- non-crystalline HfO<sub>2</sub> with 6.7 surface OH groups per square nanometer, reaction O-H* + Hf(NMe2)4 → O-Hf(NMe2)3* + HNMe2 (Hf(NMe2)4 = tetrakis(dimethylamido)hafnium) at a full inhibitor layer of isopropanol (bound by iPrOH + OH* → C3H7O* + H2O; 5.0 per nm²), less one molecule per cell,, in-plane cell area 1.19 nm²: r2SCAN+rVV10 (remark: one patch of a glass that a learned potential made) q<sub>B</sub>(reacting O, TS) from Bader charge analysis -1.32 e, q<sub>B</sub>(reacting H, TS) from Bader charge analysis 0.55 e, q<sub>B</sub>(reacting Hf, TS) from Bader charge analysis 2.48 e, q<sub>B</sub>(reacting N, TS) from Bader charge analysis -1.25 e
- SiOCH model surface of methylated a-SiO<sub>2</sub> (2.8 Si-CH<sub>3</sub>/nm², 1.4 OH/nm²), reaction O-H* + Co(iPr-amd)2 → O-Co(iPr-amd)* + HiPr-amd (Co(iPr-amd)2 = bis(N,N'-diisopropylacetamidinato)cobalt), in-plane cell area 1.45 nm²: r2SCAN+rVV10 (remark: one patch of a glass that a learned potential made; the slab may have a lower form) q<sub>B</sub>(reacting O, TS) from Bader charge analysis -1.54 e, q<sub>B</sub>(reacting H, TS) from Bader charge analysis 0.62 e, q<sub>B</sub>(reacting Co, TS) from Bader charge analysis 1.23 e